DFT results

Ge1 Si1 W1 in Amm2, uniaxial [010] strain of -1% by PBE → volume per atom 14.5 Å^3/atom
Co1 Si1 Ti1 in P6̄2m, uniaxial [11̄00] strain of -1% by PBEsol → strain averaged over the two transverse directions 0.291 %
YSc3In3N7 in I4mm, +3.6% shear strain between [110] and [001] by PBE → theoretical direct gap Eg,dir 0.259 eV
Sb2 Se1 Te2 in R3m by SCAN (remark: doubtful: it includes the strain energy of another functional's geometry) → E_f -0.13 eV atom⁻¹
B3 In1 N4 in P6̄m2 by PBE (remark: without LO-TO splitting) → highest-frequency Γ mode without LO–TO splitting 1258 cm-1
Mo in P63/mmc by MACE-MPA-0 (machine-learned potential) → lowest optical phonon frequency at Γ (imaginary shown as negative) -64.87 cm-1
Au1 Br2 Cu1 in P4̄m2, at the lattice parameters of AgCuBr₂ by PBE+D4 (remark: doubtful: the gap is so narrow that the bands may be crossed or inverted) → theoretical bandgap 0.06 eV
Se1 Te1 Zr1 in P6̄m2, at the lattice parameters of MoSeTe by rev-vdW-DF2 → theoretical bandgap 0.00 eV
Hf1 O6 Sn1 Sr2 in I4/m by RPBE (remark: doubtful: it includes the strain energy of another functional's geometry) → E_f -2.56 eV atom⁻¹
scandium orthoaluminate in R3c by PBEsol → elastic Debye temperature θD 779.9 K
Cd3 Te4 Zn1 in P4̄3m by PBEsol+D3(BJ) → theoretical direct gap Eg,dir 0.909 eV
CuPt-ordered GaAlAs2 in R3m by MACE-MPA-0 (machine-learned potential) → volume per atom 23.5 Å^3/atom
VZr2NbSi4 in Pmmm by PBE → ρ 5.609 g/cc, mean distance to the closest neighbouring atom 2.608 angstrom, lattice parameter a 3.694 angstrom, lattice parameter b 4.623 angstrom, lattice parameter c 7.604 angstrom, average distance from the V site to its 4 nearest neighbors 2.539 angstrom
Al1 Cu1 Ni1 in P3m1 by PBEsol → volume per atom 12.1 Å^3/atom
moschelite (dimercury diiodide) by SevenNet-0 (machine-learned potential) (remark: doubtful: it includes the strain energy of another functional's geometry) → E_f -0.35 eV atom⁻¹; vs measured: formation enthalpy -121.34 kJ/mol for Hg2I2 (298 K)
As1 I2 K1 Sr2 in P6̄m2 by PBEsol → volume per atom 37.0 Å^3/atom